DFT results

r2SCAN predicts that triclinic YSn4Ta3O13 (P1) has an enthalpy of formation of -2.54 eV/atom.